Ag3SF in R3
functional: r2SCAN
electronic contribution to the dielectric constant: 6.49
ε_0 − ε_∞: 5.63
optical index n: 2.55
birefringence: 0.017
reflectance in the transparent region below the gap: 0.190
α_e: 14.9 Å³ per formula unit

CaMn2P2 in I4/mmm, tetragonal
functional: r2SCAN+U and HSE06
electronic contribution to the dielectric constant: 10.6
ε_0 − ε_∞: 36.2
optical index n: 3.25
birefringence: 0.103
reflectance in the transparent region below the gap: 0.281
α_e: 17.8 Å³ per formula unit

NaNbS2 in P63/mmc, hexagonal
functional: HSE06
electronic contribution to the dielectric constant: 10.5
optical index n: 3.23
birefringence: 1.371
reflectance in the transparent region below the gap: 0.278
α_e: 13.0 Å³ per formula unit

PdSnSe3 in C2/m, monoclinic
functional: HSE06
electronic contribution to the dielectric constant: 8.51
optical index n: 2.92
birefringence: 0.713
reflectance in the transparent region below the gap: 0.239
α_e: 22.6 Å³ per formula unit